Computed values

C4H6N4O3Se2 (space group P-1) (-2.4% biaxial strain in the (100) plane, other dimensions held) was studied in r2SCAN+D3(BJ)-ATM, where its conduction-band effective mass equals 3.00 m_e. Within GGA-PBEsol, Cs$_{2}$TaSBr$_{5}$ (space group #107) (remark: doubtful) is found to have a conduction-band effective mass of 1.19 m_e. SrNiBr$_{6}$ (space group #148) was studied in r²SCAN, where its conduction-band effective mass equals 1.66 m_e. Within GGA-PBEsol, MgZnZr$_{2}$P$_{4}$O$_{16}$ (space group #12) is found to have a conduction-band effective mass of 1.61 m_e. InGa7Se5S3 (space group P3m1) (at 1.5 GPa) was studied in GLLB-SC, where its conduction-band effective mass equals 0.19 m_e. KRhSe$_{2}$ (space group #166) ([0001] axis strained uniaxially by +1%) was studied in GGA-PBEsol, where its conduction-band effective mass equals 0.28 m_e. Within HSE, Cs$_{2}$ThCl$_{6}$ (space group #225) is found to have a conduction-band effective mass of 1.55 m_e. Within r2SCAN-L, ScAuP2Se6 (space group P-31c) is found to have a conduction-band effective mass of 0.32 m_e. Within r2SCAN+D3(BJ), AlSnTe3 (space group P-31m) (remark: doubtful) is found to have a conduction-band effective mass of 0.11 m_e. Within HSE, KBrF$_{6}$ (space group #166) (remark: doubtful) is found to have a conduction-band effective mass of 2.84 m_e. Within GGA-PBEsol, CdZrF$_{6}$ (space group #67) is found to have a conduction-band effective mass of 0.65 m_e. Within PBEsol+D3(BJ), BeCd$_{3}$TeS$_{3}$ (space group #38) is found to have a conduction-band effective mass of 0.14 m_e. Within r²SCAN, Na$_{2}$ZrF$_{6}$ (space group #162) is found to have a conduction-band effective mass of 6.26 m_e. Within r2SCAN+D3(BJ), C$_{28}$H$_{30}$O$_{2}$S$_{2}$ (space group #2) (P = 4 GPa) (remark: doubtful: the cell isn't fully relaxed) is found to have a conduction-band effective mass of 1.03 m_e. Within GGA-PBEsol, a sheet of ScAlCl6 (+0.75% biaxial strain in its plane) is found to have a conduction-band effective mass of 1.66 m_e. Within r²SCAN, Cd$_{3}$STe$_{2}$ (space group #44) ((001) biaxial strain, ε = -2%) is found to have a conduction-band effective mass of 0.10 m_e.